| Crystal | Symmetry | Case | Theory | Remark | Result |
|---|---|---|---|---|---|
| Si(110) slab with H atoms on the remaining surface sites | - | band of the bend of SiH bonded to three Si (6 modes per cell) at the reacting site after the step SiHCl3(g) → SiHCl2* + Cl* (at two bonded surface atoms (bare Si and bare Si)), cell covering 1.3 square nanometres | PBEsol | the product may have lower forms | mean harmonic wavenumber weighted by IR intensity 590 cm-1 |
| a-Si$_3$N$_4$ surface bearing 4.3 NH$_2$ groups and 4.3 NH groups per nm² | - | reaction N-H* + MoO2Cl2 → N-MoO2Cl* + HCl at a full inhibitor layer of benzenethiol (bound by PhSH + NH2* → C6H5S* + NH3; 3.4 per nm²), less one molecule per cell,, cell footprint 1.16 nm² | ωB97M-V//r²SCAN+rVV10 | not checked against measurements; its edge-sharing tetrahedra may be unusually reactive; one patch of a glass that a learned potential made; other bonds change too; the slab has a lower form | energy of the adsorbed products relative to the separated reactants -0.58 eV; reaction energy from the separated reactants to the separated products 0.09 eV |
| (Al + F)-doped rutile TiO$_2$ (8-f.u. cell, 1 Ti replaced with Al, 1 O replaced with F) | - | lowest-energy config. found, stress = 0, SG Cm | DD-PBE0 on r²SCAN+rVV10 geometries | not checked against measurements | computed E$_g$ 3.45 eV |
| t-ZrO$_2$ (101) slab in vacuum (P42/nmc, 10 cation layers) | - | 3.6 x 3.6 x 5.2 Å reference cell for hkl, uncovered surfaces | r²SCAN+rVV10 | not checked against measurements | effective co-ordination number of cation layer 1, counting inwards from each face and averaging the two 6.0; effective co-ordination number of cation layer 2, counting inwards from each face and averaging the two 6.9; effective co-ordination number of cation layer 3, counting inwards from each face and averaging the two 6.8; effective co-ordination number of cation layer 4, counting inwards from each face and averaging the two 6.7; effective co-ordination number of cation layer 5, counting inwards from each face and averaging the two 6.7 |
| Ag | Fm-3m | Al on Ag's site | PBEsol | this method missed its lab check | ΔE^f (hydrostatic, ΔV/V$_0$ = -1.5%) -16 meV; ΔE^f (hydrostatic, ΔV/V$_0$ = +1.5%) 15 meV; change in defect formation energy at -2% biaxial strain in the (111) plane -36 meV; change in defect formation energy at +2% biaxial strain in the (111) plane 20 meV; ΔE$_f$ at -1% strain under uniaxial stress along [100] -2 meV; ΔE$_f$ at +1% strain under uniaxial stress along [100] 0 meV |
| Al$_3$O$_3$N (amorphous) | - | reaction Al-N + H2O → Al-OH + H-N of one molecule with one Al-N bond, at the bond with the most stable TS found | PBE0-D3(BJ) on r²SCAN+rVV10 geometries | barely checked against measurements; a learned potential made the glass; probably about 0.2 eV too low, to judge by coupled cluster on molecules; the search is unsure in glasses with a metal; the molecule may have easier ways to react | barrier to reaction from the molecule's energetically most favourable state beside the bond 0.50 eV |
| amorphous InGaZnO_x (In/Ga/Zn molar ratio 2/1/2) | - | H atom (neighbours Zn at 1.74 Å (which has 4 O), Zn at 1.95 Å (4 O); nearest O at 2.37 and 2.44 Å) with the most spin in its sphere at interstitial H (charge 0; as H on metal; nearest metals Zn at 1.7 Å, Zn at 2.0 Å, In at 3.1 Å, Ga at 3.1 Å and Zn at 3.3 Å) | HSE06 on r²SCAN geometries | a learned potential made the glass; the structure isn't a minimum in HSE06; this form is never the stable one in HSE06 | isotropic hyperfine coupling a$_{iso}$(¹H) 842 MHz; weakest principal hyperfine coupling to the hydrogen-1 nucleus 840 MHz; intermediate-magnitude principal value of the ¹H hyperfine tensor 841 MHz; largest-magnitude principal value of the ¹H hyperfine tensor 844 MHz |
| clean NiAl(110) surface | - | C atom (bonded to 3 H and N; one of 8 alike) of intact adsorbed Sn(NMe2)4, surface coverage 1.08 nm⁻² | r²SCAN on r²SCAN+rVV10 geometries | partly dissociated, with a bond stretched by over 18% | C Bader charge (ground state) 0.31 e; Bader charge on C in the core-hole state, including the charge of the hole -0.81 e; Bader electron gain ΔN of the adsorbate in response to core ionization (overestimates the transferred charge) 0.54; range of initial-state C 1s core-level shifts among like atoms (max − min) 0.28 eV |